Simulation summary

Formula  Symmetry  Case  Functional  Remark  Hole effective mass mh* harmonically averaged over directions [m_0]
Li8SnO6 (octalithium stannate)  R-3  (10-10) plane strained biaxially by -2%  GGA-PBEsol  doubtful  1.570